Simulation summary

Zr5Al4 (space group P63/mcm) was studied in r2SCAN meta-GGA, where its interband imaginary permittivity ε″ at 3 eV equals 14 and its interband imaginary permittivity ε″ at 5 eV equals 8.7.

AlPTe4 (space group P-42c) was studied in r2SCAN+rVV10, where its calculated direct band gap equals 0.65 eV and its calculated band gap in the presence of spin-orbit coupling equals 0.62 eV.

Within r2SCAN meta-GGA, Tb4RhIn (space group F-43m) is found to have an average partial charge on terbium by Bader partitioning of 0.97 e, an average partial charge on rhodium by Bader partitioning of -2.37 e and an average partial charge on indium by Bader partitioning of -1.47 e.

Within r2SCAN+rVV10, C14H15FeNO2 (space group P21) is found to have a b-axis hole effective mass of 47 m₀.

KNaI2 (space group R-3m) was studied in r2SCAN+rVV10, where its n(K 3p) per atom summed over filled states equals 6.0, its K 3p-band center vs. VBM (occupied states) equals -12.40 eV, its n(I 5p) per atom summed over filled states equals 5.7 and its I 5p-band center vs. VBM (occupied states) equals -0.77 eV.

HfVCl6 (space group P-31c) was studied in r2SCAN+U+rVV10, where its ΔHf equals -1.93 eV per atom.

La3SiN (space group Pnma) was studied in r2SCAN+rVV10, where its average partial charge on lanthanum by Bader partitioning equals 1.28 e, its average partial charge on silicon by Bader partitioning equals -2.01 e and its average partial charge on nitrogen by Bader partitioning equals -1.83 e.

CsLiTiF6 (space group Pbcn) was studied in r2SCAN meta-GGA, where its hole mass parallel to the c-axis equals 24 m₀ and its hole effective mass along a equals 36 m₀.

NbNi7Pt4 (space group P-1) was studied in r2SCAN meta-GGA, where its Nb magnetic moment equals -0.14 μB.

Ti2Co3Si2 (space group R3m) was studied in r2SCAN meta-GGA, where its Ti-3d N(EF) per eV per Ti atom equals 0.47, its Co-3d N(EF) per eV per Co atom equals 0.61 and its Si-3p N(EF) per eV per Si atom equals 0.26.

Within r2SCAN meta-GGA, Zr4NiPd (space group Cmmm) is found to have a n(Zr 4d) per atom summed over filled states of 3.1, an EF-referenced center of mass of the occupied Zr 4d partial DOS of -1.70 eV, a n(Ni 3d) per atom summed over filled states of 8.8, an EF-referenced center of mass of the occupied Ni 3d partial DOS of -1.99 eV, a n(Pd 4d) per atom summed over filled states of 9.2 and an EF-referenced center of mass of the occupied Pd 4d partial DOS of -4.04 eV.

Sr2CaAg2Al7 (space group R-3m) was studied in r2SCAN meta-GGA, where its interband imaginary permittivity ε″ at 0.5 eV equals 75, its interband imaginary permittivity ε″ at 0.75 eV equals 41, its interband imaginary permittivity ε″ at 1 eV equals 30, its interband imaginary permittivity ε″ at 1.25 eV equals 22, its interband imaginary permittivity ε″ at 1.5 eV equals 22 and its interband imaginary permittivity ε″ at 2 eV equals 19.

Within r2SCAN meta-GGA, Ca2Ir4CuGe3 (space group P-4m2) is found to have a plasma frequency of 3.25 eV, an RMS Fermi velocity of 4.57 ×10⁵ m/s, a λ × ρ0 of 21.7 ×10⁻¹⁶ Ω m², a smallest principal plasma frequency of 2.38 eV, an ωp,max of 3.61 eV and a ρλ product along the best axis of 17.8 ×10⁻¹⁶ Ω m².

Within r2SCAN meta-GGA, AgZn (space group I41/amd) is found to have an average partial charge on silver by Bader partitioning of -0.26 e and an average partial charge on zinc by Bader partitioning of 0.26 e.

Within r2SCAN+rVV10, K2Np2HfSe6 (space group C2/m) is found to have an electron effective mass along b of 0.23 m₀, a mn* at 6° to the bc-plane normal of 0.63 m₀ and an electron effective mass at 6° from the c axis of 1.4 m₀.

Within r2SCAN+rVV10, K3BiS3 (space group P213) is found to have a conduction-band effective mass of 2.90 m₀.